| Crystal | Symmetry | System | Theory | Remark | Result |
|---|---|---|---|---|---|
| HF2⁻ attack on the germanium model cluster Ge(GeH3)F2-H in water with cleavage of the Ge–H bond | - | 1 M etchant, 3 more waters treated explicitly, associative channel | PBE0-D3(BJ)/SMD//B3LYP-D4 | this method missed its lab check; in ωB97M-V/SMD it lies below a neighboring minimum, so is no barrier from that side | free energy of the second transition state (Ge-F bond formation with 2 hydrogen transfers) with respect to the isolated reactants at 25 °C 61.5 kJ/mol |
| monoclinic hafnium oxide | #14 | O–Ti complex (O_i–Ti_Hf), most favourable atomic arrangement for each defect charge | DFT (r2SCAN) | not checked against measurements | E(+1/0) - E_VBM 0.54 eV; d(ET − EV)/dp, +1/0 level -36 meV/GPa; rate of change with pressure of EC − ET for the (+1/0) level 42 meV/GPa |
| gas-phase dissociative electron attachment e⁻ + ZrCl3(OPh) → ZrCl2(OPh) + Cl⁻ | - | - | r2SCAN-D4//ωB97X-D3(BJ) | not checked against measurements | thermodynamic threshold energy at 0 K 1.44 eV |
| amorphous In-Ga-Zn oxide (In:Ga:Zn = 1:2:1) | - | O atom (bonded to 1 In, 2 Ga and 1 Zn; 3.89 Å from the defect) at interstitial H (charge -1; as a hydroxyl; nearest metals Ga at 2.3 Å, In at 2.4 Å, Ga at 2.6 Å, Zn at 2.6 Å and In at 2.6 Å) | HSE06 on r2SCAN geometries | such values missed their lab check; a learned potential made the glass; metals trap two of the electrons, and in HSE06 such forms are almost never as stable as charge +1; includes a lasting rearrangement of the glass | ¹⁷O quadrupole coupling constant (C_Q) -1.80 MHz |
| Si(100)-(2×1), with one H on each dimer atom | - | etch step (*Si)2(*SiH)SiH + H2O(g) + H2O(g) → (*Si)2(*SiH)Si(OH) + H2(g) + H2O(g) (H2O replacing H, with a second H2O as the proton's relay), 1.18 nm² cell | transition-state theory on HSE06-D3(BJ)//r2SCAN+rVV10 | r2SCAN+rVV10 missed its lab check on barriers | log10(k/s⁻¹) from the adsorbed state at 25 °C -9.2; log10(k/s⁻¹) from the adsorbed state at 250 °C -0.9; log10(k/s⁻¹) from the adsorbed state at 600 °C 3.3 |
| non-crystalline Hf2Si2O5N2 | - | reaction Si-O + HF → Si-F + H-O of one molecule with one Si-O bond, at one representative 1.68 Å bond, attacked Si coordinated to 2 O and 2 N, leaving O coordinated to 1 Si and 2 Hf at 92° and 127° to that bond | r2SCAN+rVV10 | a learned potential made the glass; other bonds change too; the attacked bond doesn't fully break | ZPE correction to ΔE_rxn (relative to the separated gas molecule and glass) 0.10 eV |
| aqueous cleavage of the Sb-O bond of Sb(OH)2-OSb(OH)2 (a cluster model of the native oxide of a III-V compound of Sb) by H3PO4 | - | 1 M etchant, 3 more waters treated explicitly, associative channel | ωB97M-V/C-PCM//B3LYP-D4 | this method missed its lab check; no saddle was found, so a constrained structure stands in for it | free energy of the second transition state (Sb–O bond breaking) relative to the isolated reactants at 25 °C 18.6 kJ/mol |
| gallium arsenide (GaAs) | - | As self-interstitial, most favourable atomic arrangement for each defect charge | hybrid DFT (HSE06) | a charge isn't stable at this strain | thermodynamic transition level ε(+1/0) relative to the valence band maximum at a hydrostatic volumetric strain of +1.5% 0.946 eV; (+1/0) transition level above the valence band maximum under -2% biaxial (001) in-plane strain, for the lowest-energy orientation 1.039 eV; (+1/0) transition level above the valence band maximum under +2% biaxial (001) in-plane strain, for the lowest-energy orientation 0.882 eV; (+1/0) charge transition level above the VBM at +1% strain under uniaxial stress along [110], most favorable defect orientation 0.903 eV |